DFT results

HSE06 run on Ba4Bi2S (I4/mmm, tetragonal) finished: enthalpy of formation = -1.37 eV per atom
LDA run on Sn5S2SeTe2 (I4mm), on the lattice of Ge5S2SeTe2 finished: theoretical band gap = 0.00 eV
EAM (force field) run on Ta8Ni3Pt (I4/m, tetragonal) finished: bulk modulus K = 168 GPa
PET-OMat-S (machine-learned potential) run on Ti2Ir6B (Fm-3m, cubic) finished: enthalpy of formation = -0.68 eV per atom
HSE06 run on MgPb4S4Se (R3m, rhombohedral) finished: V/N = 25.3 Å³ per atom
PET-OMAD-S (machine-learned potential) run on Ga2AlP2As (I4/mmm) (remark: without LO-TO splitting) finished: highest phonon wavenumber at q = 0 (without LO–TO splitting) = 265 cm^-1
GGA-PBEsol run on Zr3PtNiAgAl3 (P-6, hexagonal) finished: lowest zone-center optical phonon frequency (negative if imaginary) = 101.3 cm^-1
SCAN run on Ti3Cu4 (I4/mmm, tetragonal) finished: net spin moment = 0.06 Bohr magnetons per atom
TPSS run on Mg5NiIn (P4/mmm, tetragonal) finished: V/N = 20.5 Å³ per atom
GGA-PBEsol run on CuMoF6 (R-3, rhombohedral) finished: net spin moment = 0.12 Bohr magnetons per atom
MACE-MPA-0 (machine-learned potential) run on Zr3Fe2Cu (P4/mmm) finished: enthalpy of formation = -0.17 eV per atom
r²SCAN run on BaPdAgBiSb (Pma2), at 1.5 GPa finished: V/N = 26.2 Å³ per atom